| formula | symmetry | system | theory | remark | result |
|---|---|---|---|---|---|
| VB₂F₈ | C2/m | - | HSE06+D3(BJ) | - | average volume per atom 12.7 A^3/atom |
| Cs₂Ga₂BrCl₅ | P1 | - | PBEsol | - | static k value 6.1 |
| Te₃SeO₈ | C2 | pressure: 2 GPa | PBEsol | - | minimum optical phonon frequency ω_min at the Γ point (imaginary modes negative) 62.20 cm^-1 |
| silver tungsten selenide Ag₂WSe₄ | I4̄2m | - | rVV10 | - | B_0 25 GPa |
| Zn₄SnSiO₈ | I4̄ | - | r2SCAN+D3(BJ)-ATM | - | static k value 11.7 |
| I8BrCl3 | P1 | - | DD-r2SCANH | - | calculated energy band gap 2.65 eV |
| Au-Pd-In compound Au₂PdIn | I4̄m2 | - | r2SCAN+rVV10 | - | calculated energy band gap 0.00 eV |
| Li3Sb | Fm-3m | +3.6% shear strain between [110] and [001] | r2SCAN | - | minimum optical phonon frequency ω_min at the Γ point (imaginary modes negative) 145.0 cm^-1 |
| yttrium cobalt germanide YCo₂Ge₂ | I4/mmm | biaxially strained by -1.5% in the (001) plane | PBEsol | - | minimum optical phonon frequency ω_min at the Γ point (imaginary modes negative) 148.5 cm^-1 |
| zirconium titanium niobium nitride ZrTiNbN₃ | I4mm | - | HSE06 | - | calculated energy band gap 0.00 eV |
| In₂PAs | I4̄2d | - | HSE06 | - | calculated energy band gap 0.86 eV |
| RbBiCl3F | Cm | - | r2SCAN | - | formation enthalpy -1.84 eV atom⁻¹ |
| GaAl₄N₂As₃ | R3m | biaxially strained by -0.75% in the (0001) plane | LDA | - | average DOS within approximately ±0.2 eV of the Fermi level 0.077 states/eV per atom; ΔE vs. the undeformed cell 1.158 meV/atom; average of the two in-plane principal stresses (tension taken as positive) -1.401 GPa |
| potassium sodium copper telluride KNaCu₂Te₂ | P3̄m1 | - | r2SCANh | - | calculated lowest direct band-gap energy E_dir 1.719 eV |
| Zn3Mg | P63/mmc | - | r2SCAN | - | calculated energy band gap 0.00 eV |
| nickel(II) stannate | R3̄ | -2.25% [112̄0] uniaxial strain | rigid-ion Morse (force field) | without LO-TO splitting | top zone-centre optical mode 767 cm^-1 |